Calculated properties

* bare Cu(111), ordered monolayer of the amine C10H6F17N (R-NH2 → RNH2*, R = 1H,1H,2H,2H-perfluorodecyl), 2.6 molecules per nm², 1 per cell: rev-vdW-DF2 (remark: this kind of calculation missed its lab check) monolayer height, measured from the uncoated surface's highest atom to the molecules' highest atom with H omitted 11.6 angstrom